[DFT-r2SCAN] W2Co3Ni3 (space group R32), (10-10) surface, 5.8 Å film: surface energy = 2.56 J m-2
[DFT-r2SCAN] ScNb2Si2 (100) (space group #127), 17.1 Å thick film: surface energy = 2.67 J m-2
[DFT-HSE06] Ti2Te3 (space group C2/m), (100) surface, 18.0 Å film (remark: doubtful: it includes the strain energy of another functional's geometry): surface energy = 0.05 J m-2
[r²SCAN+SOC] RuRh2Pt (space group I4/mmm), (100) surface, 5.7 Å film (remark: doubtful: it includes the strain energy of another functional's geometry): surface energy = 2.69 J m-2
[PET-OMat-S (machine-learned potential)] Y6CSe3S2 (space group C2/m), (010) surface, 17.4 Å film: surface energy = 0.73 J m-2
[DFT-r2SCAN] CuGePS (11-20) (space group #160), 7.5 Å thick film: surface energy = 0.69 J m-2
[WC] PtAg3 (11-20) (space group #166), 5.6 Å thick film (remark: doubtful: it includes the strain energy of another functional's geometry): surface energy = 1.66 J m-2
[rev-vdW-DF2] MnIr4 (001) (space group #87), 7.6 Å thick film (remark: not the ground state; doubtful: it includes the strain energy of another functional's geometry): surface energy = 3.18 J m-2
[DFT-HSE06] Hf2TaNbGe2 (100) (space group #71), 5.7 Å thick film (remark: doubtful: it includes the strain energy of another functional's geometry): surface energy = 2.54 J m-2
[DFT-PBEsol] FeCr2S4 (001) (space group #12), 10.2 Å thick film: surface energy = 2.11 J m-2
[DFT-r2SCAN] InAlAsSb (space group Pmn21), (110) surface, 15.0 Å film: surface energy = 0.53 J m-2
[DFT-PBEsol] Mg4Ag5Bi (110) (space group #123), 9.5 Å thick film: surface energy = 0.78 J m-2
[PET-OMAD-S (machine-learned potential)] Ag3BrI2 (100) (space group #44), 11.3 Å thick film: surface energy = 0.08 J m-2
[DFT-r2SCAN] LaRhPdIn2 (100) (space group #129), 4.5 Å thick film: surface energy = 0.87 J m-2
[DFT-HSE06] InAlSe2 (001) (space group #15), 9.8 Å thick film: surface energy = 0.40 J m-2
[MACE-MPA-0+D3(BJ) (machine-learned potential)] HgZn2S3 (010) (space group #43), 5.9 Å thick film: surface energy = 0.56 J m-2